Crystal  Symmetry  Case  Method  Remark  Result
the product complex of the gas-phase reaction Ru(cyclo[CHCHCHCHN])(EtCp) + Si(NH2)4 → Ru(cyclo[CHCHCHCHN])(NHSi(NH2)3) + EtCpH  -  singlet; second reactant: a molecular model of an amino group; surface modeled: silicon nitride; EtCpH: 1-ethylcyclopentadiene  PW6B95-D3(BJ)//ωB97X-D3(BJ)  not checked against measurements  298 K enthalpy referenced to the isolated reactants 161.3 kJ/mol
reaction HOCl + Si(SiH3)4 → HCl + Si(SiH3)3(OSiH3) in aqueous solution  -  1 mol dm⁻³ in pure water, undissociated forms, no explicit solvent  ωB97M-V/C-PCM//B3LYP-D4  checked against only a few measurements  Gibbs free energy of reaction at 25 °C -384.9 kJ/mol
wurtzite GaN  P63mc  Fe on Ga's site next to interstitial Be, charge +1, Cs symmetry  RPBE at r2SCAN's lattice  -  average Be–N bond length over 2 bonds to the defect Be 1.647 Å
HBr adsorbed on bare Si(111), with adatoms and rest atoms (2×2)  -  coverage 0.65 per nm², reacted: split into Br (on Si) and H (on Si), 1 Br-H bond opened  ωB97M-V//r2SCAN+rVV10  the same calculation in r2SCAN+rVV10 missed its lab check; other products may be lower  energy change on reactive adsorption of the gas-phase molecule (negative if exothermic) -2.90 eV
hydroxylated rutile SnO2(110), with 4.7 terminal OH and 4.7 bridging OH per nm²  -  reaction O-Sn(iPr)(NMe2)2* + H2O → O-Sn(iPr)(NMe2)(OH)* + HNMe2 (co-reactant's ligand exchange; following O-H* + Sn(iPr)(NMe2)3 → O-Sn(iPr)(NMe2)2* + HNMe2; the grafted Sn is bonded to one O of the surface), 1.29 nm² cell  RPBE//r2SCAN+rVV10  r2SCAN+rVV10 missed its lab check on barriers; a lower path may exist; sensitive to the slab's thickness  activation energy with respect to the adsorbed reactant 0.59 eV; E_TS relative to separated reactants 0.33 eV
tantalum nitride (TaN)  #189  point defect Fe_i  RPBE on r2SCAN geometries  not checked against measurements; may not be converged with the cell's size  solution energy of Fe relative to bulk Fe 6.06 eV
gaseous TiCl(NMe2)  -  name: chloro(dimethylamido)titanium  G0W0@ωB97X-D3(BJ)//ωB97X-D3(BJ)  not checked against measurements  ionization energy of occupied level 13, counted from the highest, degenerate levels grouped 23.3 eV; ionization energy of occupied level 14, counted from the highest, degenerate levels grouped 23.5 eV; ionization energy of occupied level 15, counted from the highest, degenerate levels grouped 27.6 eV
amorphous Ga-Zn-O with Ga:Zn = 2:1  -  O atom (bonded to 3 Ga; to 2 Ga and 1 Zn without the defect; 3.74 Å from the defect) at an O vacancy (charge +2; the missing O was bonded to 2 Ga and 1 Zn; nearest metals Ga at 2.3 Å, Ga at 2.5 Å, Ga at 2.6 Å, Zn at 3.1 Å and Ga at 3.4 Å)  DFT (r2SCAN)  not checked against measurements; a learned potential made the glass; without the cell's charged background, about 0.2 eV higher per unit of positive charge; with the core hole its sign may differ  ΔE_B(O 1s, initial state) with respect to the pristine-film O average -0.07 eV; initial-state O 1s core-level binding energy shift relative to the same atom in the defect-free structure 0.11 eV
PtF3(a) → PtF2(a) + F(a) on the Pt(111) facet  -  -  harmonic transition-state theory on r2SCAN+rVV10//rev-vdW-DF2  the same calculation in rev-vdW-DF2 missed its lab check on barriers  200 °C forward rate constant, log10(k/s⁻¹) 3.6; 300 °C forward rate constant, log10(k/s⁻¹) 5.2; 400 °C forward rate constant, log10(k/s⁻¹) 6.3; log10 of the reverse reaction rate per site in s⁻¹ at unit coverages and 300 °C 7.1
InAlP2  P-4m2  interstitial Si, in the growth that favours it most, with chemical potentials relative to the elements of 0 eV for Si  r2SCAN with HSE06 band edges  a lower state may be missing; an unsure finite-size correction; not checked against measurements  formation energy at the VBM for charge state +3 1.22 eV
α-alumina  #167  point defect C_O, total magnetic moment 0 μB for q = +2 and 1 μB for q = +1  hybrid DFT (HSE06)  it has rearranged away from the named sites; a lower electronic state was found; one charge is never the lowest (negative U); the carrier changes its orbital on the way; such barriers missed their lab check, and real ones can be far lower  Marcus barrier for electron capture in charge state +2 0.27 eV; classical h⁺ capture barrier (CCD curve crossing, q_initial = +1) 0.11 eV; Marcus barrier for hole capture in charge state +1 0.02 eV
the reaction Hf(MeCp)2(CH3)* → Hf(MeCp)2* + CH3* on Hf/N-terminated HfN(100)  -  -  rev-vdW-DF2  this method missed its lab check  activation energy from the adsorbed reactant 0.62 eV
TiAl3  I4/mmm  D022 structure, in tension along [110], other stresses relaxed  DFT (PBEsol)  the same calculation in r2SCAN missed its lab check  ideal strength in tension (first peak of the true stress vs. strain curve) 20.3 GPa
hydrogen interstitial in melt-quenched amorphous InGaZnO4 (3 K/ps)  -  averaged over sites  HISS + transition-state theory with r2SCAN prefactors  a learned potential made the glass; not checked against measurements; leaves out hops that are too fast for the theory, which lowers the mean  log10(k/s⁻¹) for the lowest-barrier proton transfer between O atoms at 400 °C, q = +1 7.9
B1 magnesium oxide  -  Va_O-Ti_Mg pair, charge 0, spin 1, about C4v symmetry, nucleus: Mg with 5 O at 2.09 to 2.12 Å, 2.9 Å from the atom with the most spin, mean of 4 alike  hybrid DFT (HSE06)  the isotropic part lacks core polarization  smallest-magnitude principal value of the ²⁵Mg hyperfine tensor -1.02 MHz; intermediate-magnitude principal value of the ²⁵Mg hyperfine tensor -1.10 MHz; largest-magnitude principal value of the ²⁵Mg hyperfine tensor -2.44 MHz
monoclinic ZrO2  P21/c  Mg on Zr's site next to interstitial H, charge 0, spin 1/2, about C1 symmetry, nucleus: Zr with 7 O at 2.08 to 2.19 Å, 2.08 Å from the atom with the most spin  DD-PBE0 on HSE06 geometries  this charge is never the stable one; the isotropic part lacks core polarization  axial hyperfine parameter b of ⁹¹Zr (defined by A∥ = a + 2b) -0.56 MHz
wurtzite ZnO  P63mc  interstitial N, charge 0, spin 1/2, about Cs symmetry, nucleus: Zn with 1 N at 1.94 Å and 3 O at 1.97 to 1.99 Å, 1.94 Å from the atom with the most spin  hybrid DFT (HSE06)  the isotropic part lacks core polarization  zinc-67 hyperfine interaction along the principal axis of weakest coupling -24.3 MHz; middle ⁶⁷Zn A-tensor principal value (ordered by magnitude) -26.0 MHz; ⁶⁷Zn principal hyperfine coupling constant (largest in magnitude) -30.3 MHz
amorphous In-Zn-O with In:Zn = 1:2  -  Zn atom (neighbours O at 1.94, 1.94 and 1.98 Å; H at 1.81 Å; nearest metal Zn at 2.73 Å; 1.81 Å from the defect) at an O vacancy holding one H (charge +1; as H on metal; the missing O was bonded to 4 Zn; nearest metals Zn at 1.9 Å, Zn at 1.9 Å, Zn at 2.0 Å, Zn at 2.5 Å and Zn at 3.5 Å)  DFT (r2SCAN)  not checked against measurements; a learned potential made the glass; without the cell's charged background, about 0.2 eV higher per unit of positive charge; with the core hole its sign may differ  ΔE_B(Zn 1s, initial state) with respect to the pristine-film Zn average 0.83 eV; initial-state Zn 1s core-level binding energy shift relative to the same atom in the defect-free structure 0.91 eV
single titanium adatom on ruthenium (0001) subjected to 1.5% in-plane biaxial compression  -  -  r2SCAN+rVV10  not checked against measurements  minimum activation energy for surface diffusion by hopping 0.389 eV
4H-SiC(11-20) with 29.8 F per nm² adsorbed onto the initially bare surface  -  removal of one surface atom as SiF4(g), A = 1.07 nm² per surface cell  r2SCAN+rVV10  not checked against measurements; a rebuilt layer, which a real surface needn't reach; an upper bound  removal energy at the easiest site found, with any ligands taken from the surface -0.26 eV
tungsten mononitride (WN)  #221  point defect Cl_i, Cl_N plus the kicked-out N atom, p_HCl = p_H2 = 1 bar, competing compounds not considered  RPBE on rescaled r2SCAN geometries  not checked against measurements; the lowest interstitial has a host atom off its site, which may take a high barrier to reach; in the undisturbed crystal it would dissolve less, bind to vacancies much more strongly and perhaps move faster  log₁₀ solubility of Cl (Cl/host atomic ratio) at 100 °C -65.9; log₁₀ solubility of Cl (Cl/host atomic ratio) at 400 °C -38.6; log₁₀ solubility of Cl (Cl/host atomic ratio) at 800 °C -25.9
IrCl(CO)3(ads) → Ir(CO)3(ads) + Cl(ads) on Ir(111) at a Zn precoverage of 15.5 nm⁻²  -  lateral cell area: 1.03 nm²  rev-vdW-DF2  this method missed its lab check on clean surfaces' barriers; DFT didn't follow the whole path; it binds differently on the clean surface  E_TS(covered) − E_TS(clean), both relative to the gas phase 1.99 eV
amorphous In-Ga oxide (In:Ga = 1:1)  -  O atom (bonded to 2 In and 2 Ga; 3.42 Å from the defect) at interstitial H (charge +1; as a hydroxyl; nearest metals In at 2.4 Å, Ga at 2.4 Å, Ga at 2.5 Å, In at 2.6 Å and In at 3.8 Å)  HSE06 on r2SCAN geometries  such values missed their lab check; a learned potential made the glass  ¹⁷O quadrupolar coupling constant C_Q 3.66 MHz
amorphous In-Ga-Zn oxide (In:Ga:Zn = 1:4:1)  -  O atom (neighbours Ga at 1.79 Å (which has 4 O), Ga at 1.84 Å (4 O), Ga at 1.93 Å (5 O); 2.23 Å from the defect) at an O vacancy (charge +2; the missing O was bonded to 3 Ga; nearest metals Ga at 2.4 Å, Ga at 2.7 Å, Ga at 2.9 Å, Ga at 3.3 Å and Ga at 3.5 Å)  r2SCAN with half a core hole  such values missed their lab check; a learned potential made the glass  O K-edge XANES onset shift (same atom, with defect minus without) 0.40 eV; O K-edge XAS centroid shift vs. the same atom in the defect-free structure 0.14 eV
Al(C2H5)Cp adsorbed on Al/Cu-terminated η2-CuAl(001) (axes b < c < a)  -  -  rev-vdW-DF2  this method missed its lab check  formation energy w.r.t. Al(s) + CH4(g) + H2(g) 6.16 eV
surface reaction CH3CH2CCHCCHCH_ads → CHCHCCHC_ads + C2H5_ads at the Co/Si-terminated (110) surface of CoSi2  -  -  RPBE//rev-vdW-DF2  -  activation energy from the adsorbed reactant 1.51 eV
the gas-phase dissociation SeMe(tBu)⁺ → Se(tBu)⁺ + CH3  -  -  ωB97M-V//ωB97X-D3(BJ)  not checked against measurements  ΔE_diss(0 K) 3.12 eV
HfO2/SiO2 stack on Si(110)  -  Si dangling bond (backed by three Si, a centre of the Pb family) near the interface, distance from interface 4 0.6 Å, within Si, underside (110) face adjoining SiO2  hybrid DFT (HSE06)  one site in one model; this method failed its lab check  thermodynamic transition level ε(+1/0) relative to the Si valence band maximum 0.00 eV; thermodynamic transition level ε(0/-1) relative to the Si valence band maximum 0.89 eV
a shorted capacitor of polar (Pca21) HfO2 (001) between W(110) electrodes  -  8 cation planes thick, bcc W strained to fit the film, abrupt single-domain model, polarization counted from cubic fluorite, with 1/2 O added for each outermost cation at its top interface, polarized away from the top interface  LDA on r2SCAN+rVV10 geometries  the same calculation in HSE06 missed its lab check  φ_Bn at the interface where P points from the electrode into the film 1.64 eV; n-type SBH (polarization into the interface) 1.94 eV; depth of the valence-band maximum below the electrode Fermi level (P away from the interface) 2.67 eV; p-type Schottky barrier with polarisation pointing towards the interface 2.37 eV
MoF6 adsorbed on Mo(321) with an Si precoverage of 5.4 nm⁻²  -  lateral cell area: 1.11 nm²  rev-vdW-DF2  -  closest F(ads)–Si(surf) contact 1.76 Å; closest F(ads)–Mo(surf) contact 2.12 Å; d_max(Mo-F) within the adsorbate 2.23 Å
CuAu-type In0.5Ga0.5As  -  Va_In-Te_As pair, atomically ordered alloy, global-minimum geometry for each charge state q  DFT (r2SCAN)  the spin is unsure; not checked against measurements  acceptor ionization energy (0/−1) 0.08 eV; d(E_T − E_V)/dp, 0/-1 level -19 meV/GPa; ∂(E_CBM − ε(0/-1))/∂P 115 meV/GPa
Ni(CH2CHCH2)2* on Ni/Si-terminated NiSi(111) precovered with 5.2 I*/nm²  -  lateral cell area: 1.16 nm²  rev-vdW-DF2  a rough estimate, and no saddle  penetration barrier through the adlayer, relative to the gas-phase molecule 0.29 eV